{"formula": "a-InGaZnO4 (low density, 5.53 g/cc)", "case": "In atom (bonded to 6 O at 2.07 to 2.48 Å), undefected host, quenched structure no. 8", "xc": "HSE06 on r2SCAN geometries", "remark": "such values missed their lab check, which had only other elements; a learned potential made the glass", "indium-115 quadrupolar coupling C_Q [MHz]": -330}